DFT results

Calculations on AgSc6Te2(10-10) (No. 189) (13.5 Å slab) with r²SCAN yield a specific surface energy of 1.0 J m⁻².
With GGA-PBEsol, we obtain for BiInSn (No. 156) an a of 3.419 angstrom and a unit-cell edge length c of 8.224 angstrom.
Calculations on TaSe2H (Cm) with DFT-LDA yield a cell volume per atom of 16 Å3/atom.
Calculations on Co4Ir3Rh(11-20) (No. 160) (4.0 Å slab) with GGA-PBEsol yield a net spin moment of 0.9 μB per atom.
With r²SCAN, we obtain for Ge5Si2 (No. 74) an a of 3.967 angstrom, a lattice parameter b of 27.75 angstrom and a unit-cell edge length c of 5.595 angstrom.
With r²SCAN+SOC, we obtain for Al3In2P4Sb (No. 8) a calculated band gap Eg of 1.4 eV.
With HISS, we obtain for CoNi4Pd3(100) (No. 139) (3.7 Å slab) (remark: doubtful: the cells may be in different spin or electronic states, so their differences needn't come from the stated change) a work function of 4.6 eV.
With r²SCAN, we obtain for the point defect In_{Zn} in HfMgZn2 (No. 225) (1/16 substitution) an a of 6.533 angstrom, a ⟨d⟩ from the doped site to its 8 NNs of 2.921 angstrom and a volume change per atom of 1.740 %.
With N12, we obtain for Ba2Sr3Nb4O15 (P3m1) (remark: doubtful) a direction-averaged hole mass mh (harmonic mean) of 1.705 m0.
With r²SCAN, we obtain for the (001) surface of RbCuTe3 (C2/c) (15.4 Å film) a work function of 4.9 eV.
With PBEsol+DMFT, we obtain for Co6Pd (I4/mmm) a largest long-lived d-shell local moment in the paramagnetic state of 1.211 Bohr magnetons, a maximum short-time (τ = 0) d-shell moment of 1.752 Bohr magnetons and a quasi-particle mass in units of the bare band mass of 2.885.
Calculations on the point defect Ga_{Ge} in GeNa2S3 (No. 14) (with 25% gallium) with r²SCAN yield an a of 6.848 angstrom, a lattice parameter b of 15.30 angstrom, a unit-cell edge length c of 5.810 angstrom, a ⟨d⟩ from the doped site to its 4 NNs of 2.273 angstrom and a volume change per atom of -0.188 %.